formula & symmetry & system & functional & remark & Zn 2p core-electron binding energy shift (ΔCEBE) relative to the pristine lattice [eV] \\
\hline
IGZO & P2/m & O_i-Hf_In complex, Ga and Zn ordered in rows, charge -1, on the O site with 1 Zn at 1.98 Å and 3 In at 2.15 to 2.17 Å and the In site with 6 O at 2.15 to 2.21 Å, atom: Zn with 6 O at 2.02 to 2.45 Å, 1.9 Å from the defect & PBEsol ΔSCF on r²SCAN geometries & such values missed their lab check, which had only other elements & -0.60 \\